First-principles data

Q: What does rev-vdW-DF2 give for the reaction Ti(CH3)Cl* → TiCl* + CH3* on Si/Ti-terminated Ti5Si3(0001)?
A: The r(Ti···C) of the scissile bond in the transition structure is 2.73 Å, the rigid-slab imaginary frequency at the first-order saddle point, given as a positive number is 96 cm-1, the Bader charge on the adsorbate in the transition state (net) is -0.17 e and the zero-point energy correction to the forward activation energy is -0.03 eV.